Computed values

Crystal	Theory	Magnetic moment [μB per atom]
CuAu-I-type NiMn	HISS	2.50